{"formula": "sodium tetrathiophosphate", "case": "(001) surface slab, about 14 Å thick (on the ordered crystal's own axes), with Se for the outermost S", "xc": "GGA-PBE", "IP [eV]": 5.78}
{"formula": "SnGe2SeTe2(11-20) slab", "sg": "P3m1, trigonal", "case": "8.5 Å film", "xc": "GGA-PBE", "IP [eV]": 4.77}
{"formula": "TiMoN2", "sg": "P-6m2, hexagonal", "case": "W at the Ti position (W(Ti)), 1 in 9", "xc": "PET-OMAD-S (machine-learned potential)", "substitution energy [eV]": 3.37}
{"formula": "IrCoCuAl3", "sg": "P4mm, tetragonal", "case": "Si at the Al position (Si(Al)) (next to 4 Cu and 4 Ir), 1 in 12", "xc": "MACE-MPA-0 (machine-learned potential)", "substitution energy [eV]": 0.93}
{"formula": "BaMn2P2(101) slab", "sg": "I4/mmm, tetragonal", "case": "10.8 Å film", "xc": "vdW-DF-C09", "DOS near E_F (about ±0.2 eV) [states/eV per atom]": 0.700, "DOS spin polarization near E_F [%]": -42.10, "largest on-site spin moment [Bohr magnetons]": 2.862}
{"formula": "SnSb", "sg": "P4/mmm", "case": "(100) surface, 18.6 Å film", "xc": "DFT-LDA", "work function [eV]": 4.56}
{"formula": "Al12P9Sb2As", "sg": "Cm, monoclinic", "xc": "GGA-PBE", "volume per atom [Å3/atom]": 22.5}
{"formula": "B4N3P(010) slab", "sg": "Cm, monoclinic", "case": "5.4 Å film", "xc": "GGA-PBEsol", "EA [eV]": 3.17}
{"formula": "CdPbSeTe", "sg": "P3m1, trigonal", "xc": "GGA-PBEsol", "calculated minimum direct band gap [eV]": 1.310}
{"formula": "cadmium monosulfide(10-10) slab", "sg": "P63/mmc, hexagonal", "case": "9.9 Å film", "observed": "bulk CdS (P63mc): band gap 2.53 eV (298 K)", "xc": "GGA-PBE", "calculated band gap [eV]": 0.75}
{"formula": "t-tellurium(10-11) slab", "case": "8.4 Å film", "xc": "GGA-PBEsol", "remark": "doubtful", "average distance from each atom to its closest neighbor [Å]": 2.755, "minimum atomic pair distance r_min [Å]": 2.653}
{"formula": "Zr4O4TeS3", "sg": "R3, rhombohedral", "xc": "GGA-PBE", "bulk elastic modulus [GPa]": 119}
{"formula": "Bi4AsTe4Cl", "sg": "C2/m, monoclinic", "xc": "MACE-MPA-0+D3(BJ) (machine-learned potential)", "G_Hill [GPa]": 15.01, "isotropic Young's modulus in the Voigt–Reuss–Hill (VRH) scheme [GPa]": 39.64, "Poisson's ratio (Voigt–Reuss–Hill average)": 0.320}
{"formula": "HfTiO4", "sg": "Pc", "case": "neutral Hf-on-Ti antisite, 24-atom cell, from the pure elements", "xc": "GGA-PBEsol", "remark": "doubtful", "ΔE_f [eV]": -0.97}
{"formula": "ZnSnTe2", "sg": "P4/mmm, tetragonal", "xc": "LDA (VWN)", "remark": "doubtful: it includes the strain energy of another functional's geometry", "alloy formation enthalpy from the Fm-3m parent compounds SnTe and ZnTe [meV/atom]": 65.91}
{"formula": "Na2LiN3O6", "sg": "Cm, monoclinic", "case": "neutral vacant N site (Va(N)) (2-fold site), 24-atom cell", "xc": "HSE06@PBE", "calculated gap between the highest occupied and lowest unoccupied levels [eV]": 2.659, "total spin moment m_s of the cell [Bohr magnetons]": 1, "largest on-site spin moment [Bohr magnetons]": 0.309}